DFT results

When monoclinic Mo2NbTi [P2/m, #10] is calculated with TPSS, the density of states N(E) averaged over approximately EF ± 0.2 eV is 1.120 states/eV per atom and the average band velocity magnitude at EF is 3.928 10⁵ m/s.
When orthorhombic WB4 (tungsten tetraboride) [Immm, #71] (+0.75% biaxial strain parallel to (001)) is calculated with PBEsol, the density of states N(E) averaged over approximately EF ± 0.2 eV is 0.083 states/eV per atom, the E_strain is 1.978 meV per atom and the average of the two in-plane principal stresses (tension taken as positive) is 4.946 GPa.